Hg1 I1 (space group I4/mmm), under 2 GPa by HSE06+D3 => calculated direct band gap 2.500 eV, mh* (harmonic average over directions) 0.406 m_0
2H-WS2 (space group P63/mmc), +2.4% shear strain between [1-100] and [0001] by r2SCAN+D3(BJ) => calculated direct band gap 1.898 eV; vs expt.: unstrained WS2 (P63/mmc): smallest direct gap = 2.0 eV (300 K, A exciton transition energy, exciton binding not added)
Ge1 In1 Sb1 Te4, two-dimensional (2D) nanosheet by WC => calculated direct band gap 0.717 eV
ordered CsBa₀.₅Sr₀.₅TeF (space group P4mm), under 6 GPa by HSE06 => calculated direct band gap 1.831 eV
Ag3 Hf1 Na1 Te4 (space group P4̄3m), [001] axis strained uniaxially by +0.8% by PBEsol0 => calculated direct band gap 3.564 eV
ordered Mg₀.₅Cd₀.₂₅Zn₀.₂₅O (space group P3m1), (0001)-plane biaxial strain: +2.4%, cell clamped out of plane by HSE06 => calculated direct band gap 2.240 eV, mh* (harmonic average over directions) 1.179 m_0
Cd1 Mg3 O7 Zn3 (space group R3m), +1.2% isotropic strain within the (0001) plane by PBEsol => calculated direct band gap 0.622 eV
ordered Cd₀.₇₅Hg₀.₂₅Te (space group Fmm2), [110] axis strained uniaxially by +1.5% by WC => calculated direct band gap 0.238 eV; vs expt.: Cd0.75Hg0.25Te (alloy, F-43m): optical gap = 1.15 eV (film, electrodeposited as x = 0.72, annealed at 300 C with Hg loss, optical absorption)
elpasolite Cs₂NaYBr₆ by rSCAN => calculated direct band gap 4.702 eV
As1 B2 Bi1 (space group R3m) by revPBE0 (remark: doubtful) => calculated direct band gap 1.573 eV
Ga2 S2 Se1 Te1 Zn1 (space group P1), [001] axis strained uniaxially by +1.6% by RS-DDH => calculated direct band gap 2.420 eV, optical transition energy (median) 5.995 eV
CF₄ phase II, under 1.5 GPa by HSE06+D3 => calculated direct band gap 12.25 eV